* W2Zr (Fd-3m, no. 227), r2SCAN-relaxed structure: PBEsol + Boltzmann transport with a constant mean free path (remark: not checked against measurements) transverse orbital magnetoresistance Δρ/ρ (averaged over three axes, with field times mean free path at 100 T nm) 0.71 %, transverse orbital magnetoresistance Δρ/ρ (averaged over three axes, with field times mean free path at 1000 T nm) 26 %, longitudinal orbital magnetoresistance Δρ/ρ (averaged over three axes, with field times mean free path at 100 T nm) 0.13 %, longitudinal orbital magnetoresistance Δρ/ρ (averaged over three axes, with field times mean free path at 1000 T nm) 5.1 %
* BHBr_ads on molybdenum (110): rev-vdW-DF2 shortest bond from adsorbate B to surface Mo 2.13 Å, shortest bond from adsorbate H to surface Mo 1.97 Å, shortest bond from adsorbate Br to surface Mo 2.82 Å, B-H bond length within the adsorbate 1.27 Å, B-Br bond length within the adsorbate 2.00 Å
* AlN(10-10) (clean surface), Cl atom (in ClMoO2; bonded to Mo) of the adsorbed product of the step MoO2Cl2 → MoO2Cl* + Cl*, adsorbed at a surface density of 1.08 × 10¹⁴ per cm²: r2SCAN ΔSCF on r2SCAN+rVV10 geometries (remark: its lab check passed, but had no case like this; the product may have lower forms) core-level Cl 2p3/2 binding energy (from the vacuum level of the adsorbate-free surface, calibrated to one measured line) 203.66 eV
* the sublimation In2I6(s) → In2I6(g), molecular crystal, space group P21/c, 2 formula units per primitive cell, hypothetical packing copied from the Ga analogue: rev-vdW-DF2 (remark: this method missed its lab check on differences between like compounds; probably too high, as the crystal has no thermal expansion or disorder; the real compound may be bridged, and far less volatile) sublimation entropy at 298 K and 1 bar 220 J/(mol K)